r2SCAN+rVV10 run on VP(110) slab [#109], film 13.3 angstroms in thickness finished: surface energy per unit area = 2.5 J m-2
DFT-PBEsol run on ScCuIn [#157] finished: DOS within ~0.4 eV of E_F = 0.488 states/eV per atom
DFT-HSE06 run on MgCd2ZnTe4 [#1], magnesium-site silver, 1 in every 4 substituted finished: substitution energy = 2.6 eV
DFT-r2SCAN run on ordered LaTe0.75S0.25 [#166], lanthanum-site yttrium (next to 6 Te), 1 in every 16 substituted finished: cell parameter a = 4.433 Å, c-axis length = 44.61 Å, average distance from the dopant site to its 6 nearest neighbors = 3.122 Å, atomic volume change ΔΩ/Ω_0 = -0.918 %